First-principles data

InAlS2 in Pnma, #62 by HSE06 hybrid DFT (remark: doubtful: it includes the strain energy of another functional's geometry) -> E_f -0.83 eV atom⁻¹
Pb4Sn2S2TeSe3 in Cm, #8 by r2SCAN meta-GGA (remark: doubtful: it includes the strain energy of another functional's geometry) -> E_f -0.53 eV atom⁻¹